- Ba₂ZrHfO₆ in #123: r²SCAN (remark: doubtful) directional harmonic mean hole mass ⟨1/mh*⟩⁻¹ 1.262 mₑ
- SnSi₂ in #139, (110)-oriented surface, 11.8 Å thin film: vdW-DF-cx electron work function 4.16 eV
- Ga₆Te₃SeS₂, freestanding sheet: PET-OMAD-S (machine-learned potential) E_f -0.41 eV atom⁻¹
- MgZrN₂ in #166, (112̄0)-oriented surface, 9.7 Å thin film: HSE IP 4.53 eV
- Ir4ZnAlB4 in C2/m: GGA-PBEsol wavenumber of the lowest-lying optical phonon at the Brillouin zone centre (negative if imaginary) 63.38 cm^-1
- ZnTe in P63mc, neutral Zn vacancy (site 2 of 2), 32-atom cell: GGA-PBE total spin moment ms of the cell 0.000 μ_B, maximum local spin moment 0.000 μ_B
- Co₃Al₂Fe in #164: WC average volume per atom 11.3 A^3/atom
- MnBi₂Te₄ in #166, freestanding sheet, 2L: DFT-LDA maximum local spin moment 4.566 μ_B
- TaWSi₄ in #65, neutral Si vacancy defect (next to 5 Si, 3 Ta and 2 W), calculated in a cell of 36 atoms: GGA-PBE electronic DOS in a window of about ±0.4 eV centered on the Fermi energy 0.336 states/eV per atom
- hafnium(IV) carbide, (001)-oriented film, ca. 14 Å thick: GGA-PBEsol electron work function 4.18 eV
- zinc-blende indium mononitride, (110)-oriented surface, 5.3 Å thin film: PET-MAD-S 1.6 (machine-learned potential) surface formation energy 1.55 J m⁻²
- PdPtCu6 in Fm-3m: GGA-PBE ρ_calc 10.98 g cm⁻³, average nearest-neighbor distance 2.633 Å, a-axis lattice constant 7.447 Å, average bond length from Pt to its 12 closest atoms 2.633 Å, average bond length from Pd to its 12 closest atoms 2.633 Å
- Pb₄HfZr₃S₁₂ in #6: GGA-PBE (remark: doubtful: it includes the strain energy of another functional's geometry) E_f -1.12 eV atom⁻¹
- CdI2-type platinum(IV) selenide, freestanding sheet, 1-layer slab: PBE+D3(BJ) cleavage energy 0.65 J m⁻²
- ordered W₀.₅Mo₀.₅N in #26: GGA-PBEsol compression modulus 380 GPa
- ordered MoSe₁.₅Te₀.₅ in #156, Sb substitutional on Mo (next to 3 Se and 3 Te), 1/8 substitution: PBE+D3(BJ) substitutional energy 3.90 eV